Simulation summary

Calculations on one V atom on a free-standing pristine HfSe$_{2}$ monolayer with the octahedral 1T structure with rev-vdW-DF2 on r2SCAN+rVV10 geometries (remark: the same calculation in r2SCAN+rVV10 missed its lab check; may not be converged) yield an E$_{b}$ at the lowest-energy site, relative to the free atom (positive = bound) of 3.59 eV and a transition-state energy for penetration relative to the free atom of -1.76 eV.
With RPBE//rev-vdW-DF2, we obtain for the reaction Al(CH3CH(CH2)CH3)2(acac)* → Al(CH3CH(CH2)CH3)2* + acac* on Al-terminated θ-CuAl2(001) (acac: acetylacetonate) (remark: this method puts whole depositions too far uphill; the surface itself rearranges) a reaction energy for separately adsorbed reactants and products of 0.11 eV.
Calculations on a surface Si atom (bonded to 3 Si, and to Pt of the adsorbate; 0.2 Å below the adsorbate-free surface's top heavy atom) beside reacted Pt(MeCp)Me3 (split into C8H13Pt (on Si) and CH3 (on Si)) on bare (100)-oriented silicon surface with asymmetric dimers in a primitive (2×2) pattern (adsorbed at a surface density of 0.85 × 10¹⁴ per cm²) with HSE06 ΔSCF on r2SCAN+rVV10 geometries (remark: its lab check passed, but had no case like this; other products may be lower) yield a binding energy E$_{b}$ of the silicon 2p3/2 level with respect to the vacuum level of the surface without adsorbates (calibrated to one measured line) of 103.77 eV and a Si 2p3/2 BE shift from the substrate signal of -0.52 eV.
Calculations on single Mn atom on freestanding InSe monolayer with one Se vacancy in the top Se layer (adsorption from the upper side, relaxed) with r2SCAN+rVV10 (remark: this method missed its lab check) yield a height above the mid-plane of the sheet of 2.88 Å.
With DD-r2SCAN, we obtain for N-site O (ON) in c-BN (overall spin moment 1 μB when the defect charge is 0, 0 μB when it is -1) (remark: one charge is never the lowest (negative U); such values missed their lab check) a vertical photoionization energy for electron emission from charge state -1 of 2.94 eV and a photon energy of vertical emission on hole capture at charge -1, if radiative of 3.74 eV.
With binary-encounter-Bethe (BEB) theory on Hartree-Fock orbitals with an ωB97M-V threshold, we obtain for gaseous PMe2Ph (name: dimethyl(phenyl)phosphine) (remark: not checked against measurements) a maximum total EI cross section of 21.9 Å² and an electron ionization (EI) cross-section peak energy of 71 eV.
With LC-ωPBE-D3(BJ)/SMD//B3LYP-D4, we obtain for Si nitride Si-N scission by HF (Si(NH$_{2}$)$_{2}$(OH)-NHSiH$_{3}$ cluster, aqueous phase) (plus 3 explicit H2O, etchant conc. 1 M, proceeding associatively) (remark: this method missed its lab check) a Gibbs energy change ΔG for forming the prereaction complex from the separated reactants at 25 °C of -8.2 kJ mol⁻¹, a relative Gibbs energy of TS1 (Si-O formation, 25 °C, separated reactants taken as zero) of 17.2 kJ mol⁻¹, a free-energy difference at 25 °C (first intermediate, an adduct, minus separated reactants) of -4.2 kJ mol⁻¹, a ΔG(IM2) relative to isolated reactants (adduct, T = 25 °C) of -12.2 kJ mol⁻¹, a free energy at 25 °C of the third activated complex (3 hydrogen transfers) with the separated reactants taken as zero of 7.6 kJ mol⁻¹ and a relative Gibbs energy of intermediate 3 (adduct, 25 °C, separated reactants = 0) of -52.9 kJ mol⁻¹.
With LAK + Boltzmann transport, we obtain for fcc-Ir(111) + 1 S adatom/cell (surface cell area 102 Å²) (remark: the same calculation in r2SCAN missed its lab check) a non-specularity 1 − p of electron scattering (0 if specular) of 0.709, an excess resistivity × film thickness per surface, thick-film limit of 4.19 μΩ cm nm, a cross section for diffuse scattering per defect of 23.6 Å² and an added resistivity × thickness versus the clean surface, scaled to one defect per nm² of 1.40 μΩ cm nm.
Calculations on Si_Hf at the 180° domain wall on (010) in polar orthorhombic HfO$_{2}$ (space group Pca2_1) (with the tetragonal pattern kept and the polar layers in register, at -1% biaxial strain across the polar axis, charge 0, defect at (0, 0, 0) of the non-polar parent's cell, one defect per 53 Å² of wall, wall moving with oxygen staying in its cation tetrahedron) with PBEsol on r2SCAN+rVV10 geometries (remark: not checked against measurements; the wall slides freely from some places) yield an overall DW propagation barrier across the defect site (easier direction) of 0.885 eV and an overall energy barrier for the domain wall to pass the defect, harder direction of 0.887 eV.
Calculations on Si-C cleavage by OH⁻(aq) in Si(CH$_{2}$SiH$_{3}$)(OH)$_{2}$-CH$_{2}$SiH$_{3}$ (cluster model for SiC or SiCO) (plus 3 explicit H2O, etchant conc. 1 M, proceeding associatively) with ωB97M-V/SMD//B3LYP-D4 (remark: this method missed its lab check) yield an electronic energy of the pre-reaction complex with respect to the separated reactants of -78.3 kJ mol⁻¹, a TS1 electronic energy relative to the free reactants (Si-O bond forms) of -21.2 kJ mol⁻¹, an electronic energy of the intermediate adduct with respect to the isolated reactants of -38.4 kJ mol⁻¹, an electronic energy of TS2 (Si-C bond cleavage and H transfer) relative to the separated reactants of 28.6 kJ mol⁻¹ and a ΔE$_{elec}$ of the product complex vs. separated reactants of -153.7 kJ mol⁻¹.
With HSE06 on r2SCAN+rVV10 geometries, we obtain for Ti-doped tetragonal ZrO$_{2}$ (P42/nmc) with 6.25% of the cation sites substituted (in-plane lattice fixed to the polar phase's (111) plane at +2% biaxial strain, most stable orientation of this phase, one Zr$_{30}$Ti$_{2}$O$_{64}$ special quasirandom structure) (remark: not checked against measurements) a theoretical E$_{g}$ (counting any defect levels) of 5.14 eV.
With GGA-PBEsol, we obtain for randomly located carbon interstitial defects (C_i) in NiAl (Pm$\bar{3}$m) (2.8 per 100 host sites, initial site from a DFT search) (remark: the interstitials may not be on their most stable site; many interstitials left their starting site) a typical spacing from one carbon atom to the closest other carbon atom of 4.27 Å, a typical interatomic distance from carbon to the closest aluminum atom of 1.89 Å, a typical interatomic distance from carbon to the closest nickel atom of 1.93 Å, a typical spacing from one aluminum atom to the closest other aluminum atom of 2.81 Å, a typical interatomic distance from aluminum to the closest nickel atom of 2.45 Å and a typical spacing from one nickel atom to the closest other nickel atom of 2.79 Å.